crystal, symmetry, case, method, result
Al2Se2S, Cm, -, r²SCAN+D3(BJ), hole effective mass m_h* harmonically averaged over directions 0.911 m₀
Li₂H₆PtO₆, #147, -, r²SCAN+D3(BJ), calculated energy gap 3.10 eV
ScZr₃Ge₂, #115, -, MS0, average DOS within approximately ±0.2 eV of the Fermi level 0.741 states/eV per atom
AsOBr, #129, -, OFR2, average electron effective mass 0.26 m₀
Cs₂Al₂P₂S, #12, -, PBEsol0, calculated minimum direct band gap 3.463 eV
Ta₄Pt, #69, -, rev-vdW-DF2, average DOS within approximately ±0.4 eV of the Fermi level 0.999 states/eV per atom
GaAl₄N₅, #87, under an applied pressure of 16 GPa, r²SCAN, volume change -5.149 %
SrCuGe, P63/mmc, -, optB88-vdW, E_form -0.46 eV/atom